Calculated properties

alpha-aluminum oxide (space group R3̄c, no. 167), nearest-neighbor Ga_Al–Si_Al pair, charge 0, spin 1/2, about C3 symmetry, nucleus: Al with 6 O at 1.83 to 2.00 Å, 3.77 Å from the atom with the most spin, mean of 3 alike
functional: DD-PBE0 on HSE06 geometries
remark: this charge is never the stable one; the sign means little, as η is near 1
²⁷Al nuclear quadrupole coupling constant (NQCC): -3.30 MHz